First-principles data

fcc Ru, neutral Ru<sub>i</sub> defect, 27-atom simulation cell by GGA-PBE => D(E) averaged from about 0.4 eV below to about 0.4 eV above E<sub>F</sub> 0.925 states/eV per atom
AgCrSSe (space group R3m), As substituting for Se, 1 in 7 by GGA-PBE (remark: doubtful: the moment doesn't fit the electron count, so bands are partly filled on this k-mesh) => total magnetization of the cell 20.15 μB, largest local spin magnetic moment μ<sub>spin</sub> 2.710 μB
ordered Ga<sub>0.2</sub>Al<sub>0.8</sub>P (100) (space group No. 82), 17.4-Å-thick slab by GGA-PBEsol => EA 4.64 eV
ordered ZnSe<sub>0.5</sub>Te<sub>0.25</sub>S<sub>0.25</sub> (100) (space group No. 121), 8.5-Å-thick slab by GGA-PBEsol => specific surface energy 0.87 J m-2
H<sub>2</sub>FeO<sub>2</sub> (space group No. 164), atomically thin sheet, 3L by rev-vdW-DF2 => vacuum work function 2.07 eV
ordered In<sub>0.5</sub>Ga<sub>0.5</sub>S<sub>0.5</sub>Se<sub>0.5</sub> (space group No. 156), atomically thin sheet, 3L by LDA (remark: doubtful) => EA 4.90 eV
ordered Ta<sub>0.5</sub>Nb<sub>0.5</sub>P (010) (space group No. 8), 5.0-Å-thick slab by GGA-PBE => specific surface energy 2.71 J m-2
Pd (111), 17.9-Å-thick slab by RPBE => calculated VBM–CBM gap 0.00 eV; vs lab value: bulk Pd (Fm-3m): band gap 0 eV (a metal, no gap)
3R-MoSe<sub>2</sub> (space group No. 160), atomically thin sheet, 3L by LDA+SOC (remark: doubtful) => ionization energy 5.10 eV
GaAl5As5P (space group Pmm2) by GGA-PBE (remark: doubtful) => electron effective mass 0.33 mₑ
ordered Sb<sub>2</sub>S<sub>2.5</sub>Se<sub>0.5</sub> (space group No. 8) by PBE+D3(BJ) => calculated E<sub>g</sub>^dir 0.208 eV
SrCu<sub>2</sub>Sb<sub>2</sub> (space group No. 67), Pd<sub>Cu</sub> defect (5-fold site), site fraction 1/12 by vdW-DF-C09 (remark: doubtful: it includes the strain energy of another functional's geometry) => ΔE<sub>sub</sub> -0.83 eV
EuFe<sub>2</sub>As<sub>2</sub> (101) (space group No. 139), 11.0-Å-thick slab by GGA-PBEsol => vacuum work function 4.55 eV
Zn<sub>6</sub>STe<sub>5</sub> (space group No. 8), Cd<sub>Zn</sub> defect (site 6 of 6), site fraction 1/18 by GGA-PBE => lattice constant a 15.96 Å, b lattice parameter 4.300 Å, cell length c 10.24 Å, mean distance between the dopant and its 4 nearest neighbours 2.825 Å, lattice volume change on a per-atom basis 1.192 %
hexagonal diamond Si (0001) (space group No. 194), 12.7 Å layer with hydrogen surface passivation by GGA-PBEsol => EA 3.65 eV
In2GaSc2AlN6 (space group Cm) by GGA-PBE => calculated VBM–CBM gap 1.67 eV